First-principles data

Formula; Symmetry; System; Theory; Remark; Result
zinc monoxide (ZnO); -; complex of Cu on the Zn site and S on the O site (Cu_Zn–S_O), charge +1, spin 1, about Cs symmetry, nucleus: O with 4 Zn at 1.95 to 1.98 Å, 5.34 Å from the atom with the most spin, mean of 2 alike; r2SCAN on HSE06 geometries; another electronic state than HSE06's; "¹⁷O quadrupolar coupling constant C_Q -0.58 MHz; local spin population from Voronoi analysis 0.023 electrons"
hafnium(IV) silicate (HfSiO₄); I4₁/amd, No. 141; Mn on the Hf site (Mn_Hf), charge -1, spin 2, about C2v symmetry, nucleus: O with 1 Si at 1.63 Å, 1 Mn at 2.10 Å and 1 Hf at 2.21 Å, 2.1 Å from the atom with the most spin, mean of 2 alike; DD-PBE0 on HSE06 geometries; the sign means little, as η is near 1; ¹⁷O quadrupolar coupling constant C_Q 3.56 MHz
baddeleyite (zirconium(IV) oxide); -; complex of Ca on the Zr site and Ti on the Zr site (Ca_Zr–Ti_Zr), charge -1, spin 1/2, about C1 symmetry, nucleus: O with 1 Ti at 1.86 Å, 1 Zr at 2.14 Å and 1 Ca at 2.56 Å, 2.17 Å from the atom with the most spin; r2SCAN on HSE06 geometries; this charge is never the stable one; "¹⁷O quadrupolar coupling constant C_Q -5.68 MHz; local spin population from Voronoi analysis 0.381 electrons"
monoclinic hafnium(IV) oxide; -; complex of Zr on the Hf site and the Cu interstitial (Zr_Hf–Cuᵢ), charge +2, spin 1/2, about C1 symmetry, nucleus: O with 1 Cu at 1.90 Å and 3 Hf at 2.14 to 2.20 Å, 1.9 Å from the atom with the most spin, the higher in isotropic coupling's size of 2 such; r2SCAN on HSE06 geometries; -; "¹⁷O quadrupolar coupling constant C_Q -3.54 MHz; local spin population from Voronoi analysis 0.104 electrons"